DFT results

[r2SCAN+rVV10 with HSE06 band edges] GeS (001) covered by Sr4P2O (001): valence band discontinuity ΔEv (positive if higher in the film) = 0.17 eV, conduction band discontinuity ΔEc (positive if higher in the film) = 0.38 eV
[r2SCAN+rVV10] Ni (100)/NaCl (100) junction: d_min (film–substrate) = 2.77 Å, interface dipole Δ = 2.12 eV